DFT results

According to r2SCAN+rVV10//PBE0-D3(BJ), the gas-phase reaction CH3C(CH2)NC(CH3)NC(CH3)CH3 → CH3C(CH3)NC(CH3)NH + CH2CCH2 (remark: not checked against measurements) has a reaction enthalpy ΔrH at T = 298 K of 145.5 kJ mol⁻¹.
According to scalar-relativistic r2SCAN, a neutral Cl atom interacting with a neutral Ti atom in vacuum (energetically lowest electronic state obtained) has a HOMO energy at 0.2 Å of -5.61 eV, a HOMO energy at 0.25 Å of -3.60 eV, a HOMO energy at 0.3 Å of -4.11 eV, a HOMO energy at 0.35 Å of -3.91 eV, a HOMO energy at 0.4 Å of -4.02 eV and a HOMO energy at 0.45 Å of -4.10 eV.
At the r2SCAN+rVV10 level, zinc blende GaN with Mg on 33.3% of the cation sites and Nb on 16.7% of the cation sites (stress-free, one quasi-random Ga24Mg16Nb8N48 cell) shows an average effective coordination number of Ga of 3.8, an average bond distance of Ga to its bonded neighbors of 1.951 Å, an average effective coordination number of Nb of 3.9, an average bond distance of Nb to its bonded neighbors of 1.942 Å, an average effective coordination number of Mg of 3.9 and an average bond distance of Mg to its bonded neighbors of 2.065 Å.
According to scalar-relativistic ωB97M-V, a neutral He atom interacting with a neutral Y atom in vacuum (lowest electronic state found, relative to the separated-atom limit) (remark: not checked against measurements) has an E_int at R = 0.07 Å of 9328.1 eV, an E_int at R = 0.1 Å of 5462.6 eV, an E_int at R = 0.125 Å of 3793.3 eV, an E_int at R = 0.15 Å of 2751.4 eV, an E_int at R = 0.2 Å of 1591.9 eV and an E_int at R = 0.25 Å of 1020.7 eV.
At the ωB97M-V//ωB97X-D3(BJ) level, the vapor-phase oxidative addition (OA) step RhCl(CO) + SiH₂Cl₂ → Rh(SiH₂Cl)Cl₂(CO) shows a κ_Eckart (singlet path, highest TS, 100 °C) of 1, a κ_Eckart (singlet path, highest TS, 200 °C) of 1, a κ_Eckart (singlet path, highest TS, 300 °C) of 1 and a κ_Eckart (singlet path, highest TS, 400 °C) of 1.
According to HSE06-D3(BJ) on r2SCAN+rVV10 geometries, one Se atom on defective freestanding ML 1H-WS₂ (single S vacancy in the top plane) (at the TS for diffusion through the layer) (remark: bonds of the sheet break open; the guest pulls one of the sheet's atoms from its place) has a computed electronic bandgap at the Gamma point (periodic sheet, 80 atoms) of 0.87 eV.
According to harmonic transition-state theory on rev-vdW-DF2, *CH₃C(N)NC(CH₂)CHO + *O → *CH₃C(N)NC(CH₂)CO + *OH on Cu(111) (remark: this method missed its lab check on barriers) has a log10 of the forward rate constant in s⁻¹ at 200 °C, per site at unit coverages of 4.9, a log10 of the forward rate constant in s⁻¹ at 300 °C, per site at unit coverages of 6.4, a log10 of the forward rate constant in s⁻¹ at 400 °C, per site at unit coverages of 7.4 and a log₁₀(k_−1/s⁻¹), reverse step, per site with θ = 1 for each reacting adsorbate, T = 300 °C of 4.9.
According to PBEsol, the Σ25(430)[001] symmetric tilt boundary in an fcc Ir bicrystal (remark: not checked against measurements) has a W_sep of 4.97 J/m².
According to r2SCAN+rVV10, layered hexagonal (held flat) GaN with Mg on 8.33% of the cation sites and Ti on 8.33% of the cation sites (stress-free, one quasi-random Ga40Mg4Ti4N48 cell) has a Q_Bader(Ga), mean of 1.70 e, a Q_Bader(Mg), mean of 1.71 e, a Q_Bader(Ti), mean of 2.07 e and a Q_Bader(N), mean of -1.73 e.
At the rev-vdW-DF2//r2SCAN+rVV10 level, the removal of one surface atom as SiI2(g) on silicon (111), monolayer hydrogen-terminated (one H per top Si atom), after 2.6 H per nm² are replaced by iodine (1.15 nm² slab cell) (remark: not checked against measurements; an upper bound) shows a ΔE_removal at the most favorable site found, with any ligands drawn from the surface of 6.52 eV.
According to r2SCAN, Hf-substituted beta-Ga₂O₃ (C2/m, Ga-site fraction 1.67%, dopant concentration 6.3×10²⁰ cm⁻³) (neutral dopants periodically arranged on sites with 6-fold oxygen coordination, undoped lattice constants from r2SCAN, SOC omitted) (remark: the same calculation in HSE06 missed its lab check) has a computed Δ(EC − EV) of the pristine host with the same density n of jellium-compensated electrons of -0.008 eV, an optical gap widening in a charged cell of the undoped host with as many extra electrons and a uniform positive background of 0.840 eV, an electron optical effective mass (undoped host, same electron concentration, jellium background) of 0.389 m_0 and a bare plasma frequency ωp of the dopant-free host with equally many electrons in jellium of 1.50 eV.
At the rev-vdW-DF2 level, N in place of one Al atom in the top plane of the Al-terminated Al3Ti(110) surface (N relaxes off the site) (remark: this method missed its lab check on pure metals) shows a substitution energy E_sub with NH₃ gas minus 3/2 H₂ as the N reservoir and solid Al as the Al reservoir of 1.10 eV and a seg. energy (ref. like site at depth 5.4 Å, negative favors this site) of -0.20 eV.
At the r2SCAN-D4//ωB97X-D3(BJ) level, the gas-phase addition VOCl3 + H2 → VH(OH)Cl3 (remark: not checked against measurements) shows a Δ‡H at 298 K (singlet PES, referenced to separated reactants) of 184.5 kJ mol⁻¹.
According to transition-state theory on optB88-vdW//r2SCAN+rVV10, tricarbonyl(trimethylenemethane)ruthenium adsorbed on a full inhibitor layer of benzenethiol (bound by PhSH + NH2* → C6H5S* + NH3; 3.4 per nm²), less one molecule per cell, on amorphous Si₃N₄ with surface densities of 4.3 NH₂ and 4.3 NH per nm² (in-plane cell area 1.16 nm²) (remark: not checked against measurements; one patch of a glass that a learned potential made; the slab has a lower form; with estimated vibrations) has a log10 of the rate constant for non-dissociative desorption in s⁻¹ at 150 °C of 10.6, a log10 of the rate constant for non-dissociative desorption in s⁻¹ at 250 °C of 11.9 and a log10 of the rate constant for non-dissociative desorption in s⁻¹ at 350 °C of 12.8.
At the LAK level, Al₂CuMg [Cmcm] (crystal structure from r2SCAN, cell edges a, c, b in order of increasing length) shows a G/A (ballistic) across (001) of 0.669 ×10¹⁵ S/m², a G/A (ballistic) across (100) of 0.620 ×10¹⁵ S/m², a G/A (ballistic) across (010) of 0.484 ×10¹⁵ S/m², a G/A (ballistic) across (110) of 0.616 ×10¹⁵ S/m², a G/A (ballistic) across (101) of 0.668 ×10¹⁵ S/m² and a G/A (ballistic) across (011) of 0.639 ×10¹⁵ S/m².
At the r2SCAN+rVV10 level, a surface Al atom (bonded to 9 Al, and to Mo of the adsorbate; 0.2 Å below the adsorbate-free surface's top heavy atom) beside intact adsorbed MoO2Cl2 on clean Al(111) (θ = 0.91 nm⁻²) (remark: partly dissociated, with a bond stretched by over 18%; at best metastable, as a reacted form is lower) shows a length of the shortest aluminum–aluminum bond of 2.66 Å, a maximum Al–Al bond length of 3.01 Å and a bond length between surface Al and adsorbate Mo of 2.48 Å.
According to r2SCAN+rVV10, a surface Si atom (bonded to 4 Ni and Si, and to O of the adsorbate; level with the adsorbate-free surface's top heavy atom) beside reacted WOCl4 (split into Cl3OW (on Ni and Si) and Cl (on Si)) on bare NiSi (010) substrate (Pnma axes, b < a, c) (θ = 0.89 nm⁻²) (remark: the thin slab distorts; the surface is metastable, as it has a lower form; other products may be lower) has a min. Si-Ni bond distance of 2.30 Å, a max. Si-Ni bond distance of 2.42 Å, a Si–Si bond length of 2.43 Å and a bond length between surface Si and adsorbate O of 1.68 Å.
According to r2SCAN+rVV10 on r2SCAN geometries, an extra Zn atom in hydrogenated amorphous silicon carbide (SiC:H) with 42% H (charge +2, Fermi level at mid-gap, mean over cells' lowest sites) (remark: not checked against measurements; the glass is a bond-switching model; charge or spin leaves the guest in some cells) has an insertion energy relative to bulk Zn of 4.06 eV and an insertion energy relative to an isolated Zn atom of 2.38 eV.
According to scalar-relativistic LDA, a neutral K atom interacting with a neutral Ge atom in vacuum (collision: head-on, energy: CM frame, electronic state: lowest found) (remark: not checked against measurements) has an internuclear separation at closest approach for E = 1000 eV of 0.522 Å and an internuclear separation at closest approach for E = 3000 eV of 0.3507 Å.
At the rev-vdW-DF2 level, CHOH(a) → COH(a) + H(a) on the Si-terminated (111) face of NiSi₂ (remark: this method missed its lab check) shows a forward activation barrier from the adsorbed reactant of 1.43 eV.
According to optB88-vdW//r2SCAN+rVV10, the reaction GeH4 → GeH3* + H* (with the H going to the surface's O) on a-HfO₂ (6.7 OH/nm²) (in-plane cell area 1.19 nm²) (remark: r2SCAN+rVV10 missed its lab check on barriers; one patch of a glass that a learned potential made; other bonds change too) has an activation energy Ea referenced to the adsorbed state of 0.93 eV and a ΔE‡ relative to the separated reactants of 0.49 eV.
According to optB88-vdW//rev-vdW-DF2, AlCl₃* dissociation to AlCl₂* + Cl* on the NiAl(110) surface exposing both Al and Ni (remark: this method puts whole depositions too far uphill) has a ΔE of reaction with adsorbates at infinite separation of 0.33 eV.
At the ωB97M-V//ωB97X-D3(BJ) level, the splitting of SnF(OH)⁺ in vacuum into neutral SnF and the OH cation (remark: not checked against measurements) shows a dissociation energy at 0 K of 6.85 eV.
At the r2SCAN level, Mg on Sc's site in Al3Sc [Pm-3m] (rich limits set by the pure elements or spontaneous vacancies, ignoring other compounds) (remark: not checked against measurements) shows a dissolution energy of Mg from bulk Mg (Al-rich) of 0.34 eV and a dissolution energy of Mg from bulk Mg (Sc-rich) of 2.31 eV.